Calculated properties

When the gas-phase dissociation SiH(NMe2)2 → Si(NMe2)2 + H is calculated with ωB97M-V//ωB97X-D3(BJ) (remark: not checked against measurements), the bond dissociation energy at 0 K is 1.73 eV. When the gas-phase dissociation MoCl2(NMe2) → MoCl2 + NMe2 is calculated with ωB97M-V//ωB97X-D3(BJ) (remark: not checked against measurements), the bond dissociation energy at 0 K is 3.32 eV. When the gas-phase dissociation HfMe(NMe2) → HfMe + NMe2 is calculated with ωB97M-V//ωB97X-D3(BJ) (remark: not checked against measurements; the spin-orbit correction may lower a closed shell slightly too much), the bond dissociation energy at 0 K is 3.92 eV. We ran CCSD(T)//ωB97X-D3(BJ) on the gas-phase dissociation SiH(NHMe) → SiH + NHMe (remark: not checked against measurements) and found that its bond dissociation energy at 0 K is 4.32 eV. When cleavage of the TeOF₂–O bond in gas-phase TeO₂F₂ is calculated with PBE0-D3(BJ)//ωB97X-D3(BJ) (remark: not checked against measurements), the bond dissociation energy at 0 K is 1.75 eV. We ran r2SCAN-D4//ωB97X-D3(BJ) on the gas-phase dissociation SiCl3(OSiMe3) → SiCl3 + OSiMe3 (remark: not checked against measurements) and found that its bond dissociation energy at 0 K is 5.54 eV. We ran PBE0-D3(BJ)//ωB97X-D3(BJ) on the gas-phase dissociation GeH3(NH2) → GeH3 + NH2 (remark: not checked against measurements) and found that its bond dissociation energy at 0 K is 3.43 eV. We ran CCSD(T)//ωB97X-D3(BJ) on the gas-phase dissociation GaMe(NCO) → Ga(NCO) + CH3 (remark: not checked against measurements) and found that its bond dissociation energy at 0 K is 0.89 eV. We ran ωB97M-V//ωB97X-D3(BJ) on cleavage of the PbH₃–H bond in gas-phase PbH₄ (remark: not checked against measurements) and found that its bond dissociation energy at 0 K is 2.86 eV. We ran r2SCAN-D4//ωB97X-D3(BJ) on the gas-phase dissociation RhMe(CO)3 → Rh(CO)3 + CH3 (remark: not checked against measurements) and found that its bond dissociation energy at 0 K is 2.20 eV. When cleavage of the AlHF–H bond in gas-phase AlH₂F is calculated with ωB97M-V//ωB97X-D3(BJ) (remark: not checked against measurements), the bond dissociation energy at 0 K is 3.63 eV. When the gas-phase dissociation Ir(hfac)(CO)2 → Ir(hfac)(CO) + CO (hfac: hexafluoroacetylacetonato) is calculated with ωB97M-V//ωB97X-D3(BJ) (remark: not checked against measurements), the bond dissociation energy at 0 K is 2.83 eV. We ran r2SCAN-D4//ωB97X-D3(BJ) on the gas-phase dissociation HfCl3(NEt2) → HfCl3 + NEt2 (remark: not checked against measurements) and found that its bond dissociation energy at 0 K is 4.02 eV. We ran r2SCAN-D4//ωB97X-D3(BJ) on the AuCl + PH₃ dissociation channel of the isolated AuCl(PH₃) molecule (remark: not checked against measurements) and found that its bond dissociation energy at 0 K is 2.60 eV. When cleavage of the TiO–F bond in gas-phase TiOF is calculated with ωB97M-V//ωB97X-D3(BJ) (remark: not checked against measurements), the bond dissociation energy at 0 K is 5.94 eV. We ran r2SCAN-D4//ωB97X-D3(BJ) on the gas-phase dissociation MoO2(OEt) → MoO2 + OEt (remark: not checked against measurements; a structure keeps a stray imaginary mode) and found that its bond dissociation energy at 0 K is 4.37 eV. When the gas-phase dissociation Mo(O2CH) → Mo + O2CH is calculated with CCSD(T)//ωB97X-D3(BJ) (remark: not checked against measurements), the bond dissociation energy at 0 K is 3.81 eV. We ran PBE0-D3(BJ)//ωB97X-D3(BJ) on the gas-phase dissociation isoprene → CH3C(CH2)CHCH + H (parent molecule: 2-methyl-1,3-butadiene) (remark: not checked against measurements) and found that its bond dissociation energy at 0 K is 4.57 eV. When the gas-phase dissociation NbH5 → NbH4 + H is calculated with r2SCAN-D4//ωB97X-D3(BJ) (remark: not checked against measurements), the bond dissociation energy at 0 K is 2.39 eV. When the gas-phase dissociation V(NEtMe)3 → V(NEtMe)2 + NEtMe is calculated with ωB97M-V//ωB97X-D3(BJ) (remark: not checked against measurements), the bond dissociation energy at 0 K is 2.99 eV. When the gas-phase dissociation RuMe(CO)2 → Ru(CO)2 + CH3 is calculated with CCSD(T)//ωB97X-D3(BJ) (remark: not checked against measurements), the bond dissociation energy at 0 K is 2.08 eV. We ran PBE0-D3(BJ)//ωB97X-D3(BJ) on cleavage of the ZnBr–F bond in gas-phase ZnFBr (remark: not checked against measurements) and found that its bond dissociation energy at 0 K is 4.95 eV. We ran r2SCAN-D4//ωB97X-D3(BJ) on the Pt(PF₃) + PF₃ dissociation channel of the isolated Pt(PF₃)₂ molecule (remark: not checked against measurements) and found that its bond dissociation energy at 0 K is 2.04 eV. When cleavage of the TaOCl–Cl bond in gas-phase TaOCl₂ is calculated with ωB97M-V//ωB97X-D3(BJ) (remark: not checked against measurements; a ground state's spin is unsure; spin-contaminated; lacks the spin-orbit correction), the bond dissociation energy at 0 K is 5.34 eV. We ran B2GP-PLYP-D3(BJ)//ωB97X-D3(BJ) on cleavage of the CF–Cl bond in gas-phase CFCl (remark: not checked against measurements) and found that its bond dissociation energy at 0 K is 3.28 eV. When cleavage of the WS–Cl bond in gas-phase WSCl is calculated with ωB97M-V//ωB97X-D3(BJ) (remark: not checked against measurements; a ground state's spin is unsure), the bond dissociation energy at 0 K is 4.64 eV. We ran B2GP-PLYP-D3(BJ)//ωB97X-D3(BJ) on the gas-phase dissociation Si(nPr)Cl → SiCl + nPr (remark: not checked against measurements) and found that its bond dissociation energy at 0 K is 2.91 eV. When the gas-phase dissociation BMe(NH3) → B(NH3) + CH3 is calculated with CCSD(T)//ωB97X-D3(BJ) (remark: not checked against measurements), the bond dissociation energy at 0 K is 3.68 eV. We ran PBE0-D3(BJ)//ωB97X-D3(BJ) on the SnCl₃ + NiPr₂ dissociation channel of the isolated SnCl₃(NiPr₂) molecule (remark: not checked against measurements) and found that its bond dissociation energy at 0 K is 2.37 eV. We ran r2SCAN-D4//ωB97X-D3(BJ) on the gas-phase dissociation CoCl(CO) → CoCl + CO (remark: not checked against measurements) and found that its bond dissociation energy at 0 K is 2.33 eV. We ran r2SCAN-D4//ωB97X-D3(BJ) on the gas-phase dissociation CF2ICF2I → CF2I + CF2I (parent molecule: tetrafluoro-1,2-diiodoethane) (remark: not checked against measurements) and found that its bond dissociation energy at 0 K is 3.26 eV. When the gas-phase dissociation SO2H2 → HSO2 + H is calculated with ωB97M-V//ωB97X-D3(BJ) (remark: not checked against measurements), the bond dissociation energy at 0 K is 2.93 eV.